Calculated properties

Crystal; Symmetry; System; Functional; Remark; Result
IrLaGe3; I4mm; electrons in the conduction band; r2SCAN + spin-orbit coupling; The undoped crystal's own electrons and holes change the coefficient by 10 μV/K or more up to 10²¹ per cm³ at 300 K, up to 10²¹ at 600 K and up to 10²¹ at 900 K, and the second set's often at heavier doping and lower temperature too. Those values, of which some even have their sign reversed, hang on the overlap, and on giving electrons and holes the same relaxation time. HSE06 gives these bands no gap; "thermopower at 300 K for a doping level of 1e+18 cm⁻³ 2 μV K⁻¹; thermopower at 300 K for a doping level of 1e+19 cm⁻³ 2 μV K⁻¹; thermopower at 300 K for a doping level of 1e+20 cm⁻³ 2 μV K⁻¹; thermopower at 300 K for a doping level of 1e+21 cm⁻³ 2 μV K⁻¹"
thortveitite-type V2Cd2O7; -; electrons in the conduction band; r2SCAN + spin-orbit coupling; -; "thermopower at 300 K for a doping level of 1e+18 cm⁻³ -628 μV K⁻¹; thermopower at 300 K for a doping level of 1e+19 cm⁻³ -430 μV K⁻¹; thermopower at 300 K for a doping level of 1e+20 cm⁻³ -239 μV K⁻¹; thermopower at 300 K for a doping level of 1e+21 cm⁻³ -95 μV K⁻¹"
CsBF4; Pnma; free holes; r2SCAN + spin-orbit coupling; The holes are so heavy that they may hop rather than move in bands, which the calculation assumes; "thermopower at 300 K for a doping level of 1e+18 cm⁻³ 834 μV K⁻¹; thermopower at 300 K for a doping level of 1e+19 cm⁻³ 635 μV K⁻¹; thermopower at 300 K for a doping level of 1e+20 cm⁻³ 437 μV K⁻¹; thermopower at 300 K for a doping level of 1e+21 cm⁻³ 239 μV K⁻¹"
HgMg3Se4; P-43m; electrons in the conduction band; HSE06 + spin-orbit coupling; -; "thermopower at 300 K for a doping level of 1e+18 cm⁻³ -270 μV K⁻¹; thermopower at 300 K for a doping level of 1e+19 cm⁻³ -104 μV K⁻¹; thermopower at 300 K for a doping level of 1e+20 cm⁻³ -28 μV K⁻¹"
Ge3PO4F3; P1; free holes; r2SCAN + spin-orbit coupling; -; "thermopower at 300 K for a doping level of 1e+18 cm⁻³ 616 μV K⁻¹; thermopower at 300 K for a doping level of 1e+19 cm⁻³ 419 μV K⁻¹; thermopower at 300 K for a doping level of 1e+20 cm⁻³ 231 μV K⁻¹; thermopower at 300 K for a doping level of 1e+21 cm⁻³ 106 μV K⁻¹"
AuRbI3; C2/m; free holes; HSE06 + spin-orbit coupling; -; "thermopower at 300 K for a doping level of 1e+18 cm⁻³ 507 μV K⁻¹; thermopower at 300 K for a doping level of 1e+19 cm⁻³ 311 μV K⁻¹; thermopower at 300 K for a doping level of 1e+20 cm⁻³ 137 μV K⁻¹; thermopower at 300 K for a doping level of 1e+21 cm⁻³ 40 μV K⁻¹"
TaLaBa2O6; P21/c; free holes; HSE06 + spin-orbit coupling; -; "thermopower at 300 K for a doping level of 1e+18 cm⁻³ 753 μV K⁻¹; thermopower at 300 K for a doping level of 1e+19 cm⁻³ 555 μV K⁻¹; thermopower at 300 K for a doping level of 1e+20 cm⁻³ 357 μV K⁻¹; thermopower at 300 K for a doping level of 1e+21 cm⁻³ 165 μV K⁻¹"
galena (PbS); -; free holes; HSE06 + spin-orbit coupling; -; "thermopower at 300 K for a doping level of 1e+18 cm⁻³ 309 μV K⁻¹; thermopower at 300 K for a doping level of 1e+19 cm⁻³ 140 μV K⁻¹; thermopower at 300 K for a doping level of 1e+20 cm⁻³ 52 μV K⁻¹"